First-principles data

compound; space group; case; theory; remark; substitution energy [eV]
Mg5 Pt1 Zn4; P4/mmm; substitutional Li impurity at the Mg site (Li_Mg) (next to 6 Mg and 8 Zn), 1 out of 20; PBEsol; -; -0.19
In2Al4N5As; P3m1; Zn substituting for In (site 1 of 2), 1 in 6; optB86b-vdW; doubtful: it includes the strain energy of another functional's geometry; -1.03
La1 Pd1; Pnma; substitutional Au impurity at the Pd site (Au_Pd), 1 out of 16; PBEsol; -; -0.04
V3GaC2; P63/mmc; Sn substituting for Ga, 1 in 8; LDA; doubtful: it includes the strain energy of another functional's geometry; 0.81
Ag1 Ba1 Bi1; P6_3/mmc; substitutional La impurity at the Ba site (La_Ba), 1 out of 8; r²SCAN+D3(BJ); doubtful: it includes the strain energy of another functional's geometry; 0.63
Al8 Mo2 Ti1; Cm; substitutional W impurity at the Mo site (W_Mo) (next to 12 Al), 1 out of 10; vdW-DF3-opt2; doubtful: it includes the strain energy of another functional's geometry; 0.56
β-CuB4O7; -; substitutional Si impurity at the B site (Si_B) (site 2 of 2), 1 out of 16; r2SCAN; -; -0.17
As1 Ru1 Se1; P2_1; substitutional C impurity at the As site (C_As) (site 1 of 2), 1 out of 12; PBEsol; doubtful; 3.83